At the r²SCAN level, Pt3Sn2 (space group Cmcm) shows a density of 14.44 g/cm³, an energy above competing phases of 24 meV/atom, a cohesive energy of 5.18 eV/atom and a states at Fermi level of 0.36 per eV per atom.
At the r²SCAN level, SrPd6As4 (space group P-6m2) shows a density of 8.96 g/cm³, an energy above competing phases of 50 meV/atom, a cohesive energy of 3.99 eV/atom and a states at Fermi level of 0.54 per eV per atom.